[DFT (r2SCAN)] cubic BaSrZnWO6 (space group F-43m): isotropic average of the electronic dielectric tensor = 4.47
[r2SCAN+rVV10 and r2SCAN] AgIn3P2Se2 (space group P-4m2): isotropic average of the electronic dielectric tensor = 9.09
[DFT (r2SCAN)] rhombohedral RbNa2SmI6 (space group R3): isotropic average of the electronic dielectric tensor = 3.30, average total dielectric constant (electronic + ionic) = 6.4, mean polar optical phonon energy = 17 meV, mean phonon frequency = 10 meV
[DFT (r2SCAN)] monoclinic Ag2ZnIn2S5 (space group Cm): isotropic average of the electronic dielectric tensor = 6.49
[DFT (r2SCAN)] orthorhombic silver metagermanate (space group P2_12_12_1): isotropic average of the electronic dielectric tensor = 5.36
[r2SCAN+rVV10 and r2SCAN] YAuTe2 (space group Ima2): isotropic average of the electronic dielectric tensor = 23.13
[DFT (r2SCAN)] monoclinic magnesium tetrafluoroborate (space group C2/m): isotropic average of the electronic dielectric tensor = 1.80, average total dielectric constant (electronic + ionic) = 3.5, mean polar optical phonon energy = 85 meV, mean phonon frequency = 58 meV
[r2SCAN+rVV10 and r2SCAN] AgCd2InS4 (space group Cm): isotropic average of the electronic dielectric tensor = 6.15
[DFT (r2SCAN)] monoclinic Mg3Nb2O8 (space group C2/m): isotropic average of the electronic dielectric tensor = 3.50, average total dielectric constant (electronic + ionic) = 8.4, mean polar optical phonon energy = 82 meV, mean phonon frequency = 49 meV
[DFT (r2SCAN)] hexagonal W7MoSe16 (space group P-6m2): isotropic average of the electronic dielectric tensor = 11.90, average total dielectric constant (electronic + ionic) = 12.0, mean polar optical phonon energy = 33 meV, mean phonon frequency = 24 meV
[DFT (r2SCAN)] orthorhombic La2SnS5 (space group Pbam): isotropic average of the electronic dielectric tensor = 9.84
[DFT (r2SCAN)] monoclinic Sr2ZnO3 (space group C2/c): isotropic average of the electronic dielectric tensor = 3.70, average total dielectric constant (electronic + ionic) = 14.9, mean polar optical phonon energy = 53 meV, mean phonon frequency = 32 meV
[DFT (r2SCAN)] Cu2In2TeS3 (space group C2): isotropic average of the electronic dielectric tensor = 10.14
[DFT (r2SCAN)] tetragonal Cd4ZnO5 (space group I4): isotropic average of the electronic dielectric tensor = 5.69
[DFT (r2SCAN)] tetragonal Y2Zr8O19 (space group P-4m2): isotropic average of the electronic dielectric tensor = 4.94
[DFT (r2SCAN)] tetragonal Ag2PtF6 (space group P4_2/mnm): isotropic average of the electronic dielectric tensor = 3.70
[DFT (r2SCAN)] orthorhombic Sc3SbO7 (space group C222_1): isotropic average of the electronic dielectric tensor = 4.39
[DFT (r2SCAN)] BaErCuSe3 (space group Cmcm): isotropic average of the electronic dielectric tensor = 6.80, average total dielectric constant (electronic + ionic) = 14.5, mean polar optical phonon energy = 22 meV, mean phonon frequency = 15 meV
[DFT (r2SCAN)] tetragonal potassium tetrabromopalladate(II) (space group P4/mmm): isotropic average of the electronic dielectric tensor = 3.10, average total dielectric constant (electronic + ionic) = 5.0, mean polar optical phonon energy = 17 meV, mean phonon frequency = 14 meV
[r2SCAN+rVV10 and r2SCAN] tetragonal MgHg2Cd2Se5 (space group I-4m2): isotropic average of the electronic dielectric tensor = 7.87
[DFT (r2SCAN)] trigonal barium zincate (space group P3_121): isotropic average of the electronic dielectric tensor = 3.90, average total dielectric constant (electronic + ionic) = 13.4, mean polar optical phonon energy = 51 meV, mean phonon frequency = 31 meV
[DFT (r2SCAN)] monoclinic LiScAs2O7 (space group C2): isotropic average of the electronic dielectric tensor = 3.21
[DFT (r2SCAN)] trigonal Mo2SeS3 (space group P3m1): isotropic average of the electronic dielectric tensor = 12.10, average total dielectric constant (electronic + ionic) = 12.3, mean polar optical phonon energy = 38 meV, mean phonon frequency = 34 meV
[DFT (r2SCAN)] tetragonal HgCd3Te4 (space group P-4m2): isotropic average of the electronic dielectric tensor = 8.80, average total dielectric constant (electronic + ionic) = 13.0, mean polar optical phonon energy = 16 meV, mean phonon frequency = 12 meV
[r2SCAN+rVV10 and r2SCAN] Cu2CrSe4 (space group I-42m): isotropic average of the electronic dielectric tensor = 11.04
[DFT (r2SCAN)] HfO(SO4) (space group Pnma): isotropic average of the electronic dielectric tensor = 2.76
[DFT (r2SCAN)] orthorhombic AuP (space group Imma): isotropic average of the electronic dielectric tensor = 10.60, average total dielectric constant (electronic + ionic) = 10.8, mean polar optical phonon energy = 8 meV, mean phonon frequency = 27 meV
[DFT (r2SCAN)] tetragonal Ba3SnO5 (space group I4/mcm): isotropic average of the electronic dielectric tensor = 3.86
[DFT (r2SCAN)] Ba8ZrTi7O24 (space group I4mm): isotropic average of the electronic dielectric tensor = 5.36
[DFT (r2SCAN)] BaTiO3 (space group Amm2): isotropic average of the electronic dielectric tensor = 5.29; vs experimental value: BaTiO3 (P4mm): electronic permittivity = 5.8 (square of refractive index)
[r2SCAN+rVV10 and r2SCAN] orthorhombic AgInSeS (space group I2_12_12_1): isotropic average of the electronic dielectric tensor = 7.38
[DFT (r2SCAN)] monoclinic Ba2Zn2AsPO (space group Cm): isotropic average of the electronic dielectric tensor = 8.00, average total dielectric constant (electronic + ionic) = 22.1, mean polar optical phonon energy = 32 meV, mean phonon frequency = 20 meV